Computed values

1. In-Zn-O in the amorphous phase (In:Zn at. ratio 5:1), O atom (bonded to 3 In and 1 Zn; 2.71 Å from the defect) at an O vacancy holding one H (charge +1; as H on metal; the missing O was bonded to 3 In; nearest metals In at 2.0 Å, In at 2.3 Å, In at 2.3 Å, Zn at 3.0 Å and In at 3.4 Å): LAK on r2SCAN geometries (remark: such values missed their lab check; a learned potential made the glass) ¹⁷O quadrupole coupling constant (C_Q) -1.02 MHz
2. Ga-Zn-O in the amorphous phase (Ga:Zn at. ratio 2:1), O atom (bonded to 2 Ga and 1 Zn; 3.10 Å from the defect) at an O vacancy holding two H (charge +2; as one H on metal and a hydroxyl; the missing O was bonded to 2 Ga and 2 Zn; nearest metals Ga at 1.9 Å, Zn at 1.9 Å, Ga at 2.4 Å, Zn at 2.5 Å and Zn at 3.3 Å): HSE06 on r2SCAN geometries (remark: such values missed their lab check; a learned potential made the glass) ¹⁷O quadrupole coupling constant (C_Q) 5.48 MHz
3. amorphous InGaZnO_x (In/Ga/Zn molar ratio 3/1/2), O atom (bonded to 1 In, 1 Ga and 1 Zn; to 2 In, 1 Ga and 1 Zn without the defect; 3.61 Å from the defect) at an O vacancy (charge +2; the missing O was bonded to 2 In and 1 Zn; nearest metals Zn at 2.2 Å, In at 2.3 Å, In at 2.4 Å, Zn at 2.7 Å and In at 3.0 Å): LAK on r2SCAN geometries (remark: such values missed their lab check; a learned potential made the glass; includes a lasting rearrangement of the glass) ¹⁷O quadrupole coupling constant (C_Q) 5.30 MHz
4. InGaZnO4 with an amorphous structure, O atom (bonded to 1 In, 1 Ga and 1 Zn; 3.49 Å from the defect) at an O vacancy holding one H (charge -1; as H on metal; the missing O was bonded to 1 In, 2 Ga and 1 Zn; nearest metals Ga at 1.5 Å, Zn at 1.7 Å, In at 2.4 Å, Ga at 2.5 Å and Ga at 2.9 Å): HSE06 on r2SCAN geometries (remark: such values missed their lab check; a learned potential made the glass; it may ionize in a larger cell; metals trap two of the electrons, and in HSE06 such forms are almost never as stable as charge +1) ¹⁷O quadrupole coupling constant (C_Q) 5.64 MHz
5. In-Ga-O in the amorphous phase (In:Ga at. ratio 2:1), O atom (bonded to 1 In and 2 Ga; 3.86 Å from the defect) at an O vacancy holding two H (charge +2; as one H on metal and a hydroxyl; the missing O was bonded to 1 In and 2 Ga; nearest metals Ga at 1.8 Å, Ga at 2.0 Å, In at 2.6 Å, In at 3.3 Å and In at 3.3 Å): HSE06 on r2SCAN geometries (remark: such values missed their lab check; a learned potential made the glass; includes a lasting rearrangement of the glass) ¹⁷O quadrupole coupling constant (C_Q) 5.95 MHz
6. amorphous In-Ga-Zn oxide (In:Ga:Zn = 2:1:1), O atom (bonded to 2 In, 1 Ga and 1 Zn; to 2 In and 1 Ga without the defect; 2.52 Å from the defect) at an O vacancy with one H 2.1 Å away (charge -1; as H on metal; the missing O was bonded to 2 Ga and 1 Zn; the metals nearest to the vacant site are Ga at 1.6 Å, Zn at 1.9 Å, Ga at 1.9 Å, Ga at 2.7 Å and Zn at 3.4 Å): r²SCAN (remark: such values missed their lab check; a learned potential made the glass; it may ionize in a larger cell; metals trap two of the electrons, and in HSE06 such forms are almost never as stable as charge +1) ¹⁷O quadrupole coupling constant (C_Q) 2.76 MHz, EFG asymmetry parameter η 0.88
7. amorphous InGaZnO_x (In/Ga/Zn molar ratio 2/3/1), O atom (bonded to 1 In and 2 Ga; 3.49 Å from the defect) at interstitial H (charge -1; as H on metal; nearest metals Ga at 1.6 Å, In at 1.9 Å, Ga at 2.9 Å, In at 3.3 Å and Ga at 3.4 Å): HSE06 on r2SCAN geometries (remark: such values missed their lab check; a learned potential made the glass; usually not the lowest form at this charge; includes a lasting rearrangement of the glass) ¹⁷O quadrupole coupling constant (C_Q) 2.80 MHz
8. amorphous Ga2O3, O atom (bonded to 3 Ga; 2.08 Å from the defect) at an O vacancy with one H 2.3 Å away (charge -1; as H on metal; the missing O was bonded to 3 Ga; the metals nearest to the vacant site are Ga at 1.0 Å, Ga at 1.7 Å, Ga at 3.0 Å, Ga at 3.5 Å and Ga at 3.6 Å): HSE06 on r2SCAN geometries (remark: such values missed their lab check; a learned potential made the glass; metals trap two of the electrons; includes a lasting rearrangement of the glass) ¹⁷O quadrupole coupling constant (C_Q) 6.09 MHz
9. amorphous In-Ga-Zn oxide (In:Ga:Zn = 5:1:3), O atom (bonded to 2 In, 1 Ga and 1 Zn; 2.59 Å from the defect) at an O vacancy holding two H (charge 0; as two H on metals; the missing O was bonded to 2 In, 1 Ga and 1 Zn; nearest metals Zn at 2.1 Å, Ga at 2.1 Å, In at 2.2 Å, In at 2.3 Å and In at 3.4 Å): HSE06 on r2SCAN geometries (remark: such values missed their lab check; a learned potential made the glass) ¹⁷O quadrupole coupling constant (C_Q) 2.50 MHz
10. In-Zn-O in the amorphous phase (In:Zn at. ratio 1:3), O atom (bonded to 1 In and 3 Zn; 3.21 Å from the defect) at an O vacancy holding one H (charge -1; as H on metal; the missing O was bonded to 1 In and 3 Zn; nearest metals Zn at 1.9 Å, Zn at 2.1 Å, Zn at 2.1 Å, In at 2.2 Å and Zn at 3.1 Å): r²SCAN (remark: such values missed their lab check; a learned potential made the glass; it may ionize in a larger cell; metals trap two of the electrons, and in HSE06 such forms are almost never as stable as charge +1) ¹⁷O quadrupole coupling constant (C_Q) 3.00 MHz, EFG asymmetry parameter η 0.44
11. amorphous In-Zn oxide (In:Zn = 2:1), O atom (bonded to 3 In; 3.09 Å from the defect) at an O vacancy holding one H (charge +1; as H on metal; the missing O was bonded to 4 In; nearest metals In at 2.1 Å, In at 2.2 Å, In at 2.4 Å, In at 2.8 Å and Zn at 3.7 Å): r²SCAN (remark: such values missed their lab check; a learned potential made the glass; the structure isn't a minimum in HSE06) ¹⁷O quadrupole coupling constant (C_Q) 4.49 MHz, EFG asymmetry parameter η 0.39
12. amorphous InGaZnO_x (In/Ga/Zn molar ratio 2/1/2), O atom (bonded to 2 In and 2 Zn; 3.37 Å from the defect) at an O vacancy holding one H (charge +1; as H on metal; the missing O was bonded to 1 Ga and 3 Zn; nearest metals Zn at 2.0 Å, Zn at 2.2 Å, Ga at 2.3 Å, Zn at 2.7 Å and Zn at 3.3 Å): r²SCAN (remark: such values missed their lab check; a learned potential made the glass) ¹⁷O quadrupole coupling constant (C_Q) -1.19 MHz, EFG asymmetry parameter η 0.84
13. amorphous In2O3, O atom (bonded to 4 In; 2.87 Å from the defect) at an O vacancy holding one H (charge +1; as H on metal; the missing O was bonded to 4 In; nearest metals In at 1.9 Å, In at 2.2 Å, In at 2.2 Å, In at 2.7 Å and In at 3.4 Å): r²SCAN (remark: such values missed their lab check; a learned potential made the glass; the sign means little, as η is near 1) ¹⁷O quadrupole coupling constant (C_Q) -1.87 MHz, EFG asymmetry parameter η 0.90
14. In-Zn-O in the amorphous phase (In:Zn at. ratio 1:2), O atom (bonded to 3 In and 1 Zn; 3.46 Å from the defect) at an O vacancy (charge +2; the missing O was bonded to 2 In and 2 Zn; nearest metals Zn at 2.3 Å, Zn at 2.3 Å, In at 2.7 Å, In at 3.0 Å and Zn at 3.0 Å): LAK on r2SCAN geometries (remark: such values missed their lab check; a learned potential made the glass) ¹⁷O quadrupole coupling constant (C_Q) 1.50 MHz
15. In-Ga-O in the amorphous phase (In:Ga at. ratio 1:2), O atom (bonded to 3 Ga; 2.90 Å from the defect) at an O vacancy holding one H (charge -1; as H on metal; the missing O was bonded to 1 In and 2 Ga; nearest metals Ga at 1.8 Å, In at 2.1 Å, Ga at 2.4 Å, In at 3.0 Å and Ga at 3.6 Å): HSE06 on r2SCAN geometries (remark: such values missed their lab check; a learned potential made the glass; it may ionize in a larger cell; metals trap two of the electrons, and in HSE06 such forms are almost never as stable as charge +1) ¹⁷O quadrupole coupling constant (C_Q) 5.23 MHz
16. amorphous InGaZnO_x (In/Ga/Zn molar ratio 1/2/1), O atom (bonded to 1 In, 1 Ga and 1 Zn at 1.82 to 2.11 Å), quenched sample no. 8, free of defects: LAK on r2SCAN geometries (remark: such values missed their lab check; a learned potential made the glass) ¹⁷O quadrupole coupling constant (C_Q) 3.98 MHz